DFT results

With PET-MAD-S 1.6 (machine-learned potential), we obtain for YSc in P-6m2 a lowest zone-center optical phonon frequency (negative if imaginary) of 109.4 cm-1. With SevenNet-0 (machine-learned potential), we obtain for CoRh3 in Cmmm (remark: doubtful: it relaxed to a cell whose proportions differ from the given one's by over 8%) a lowest zone-center optical phonon frequency (negative if imaginary) of -77.09 cm-1.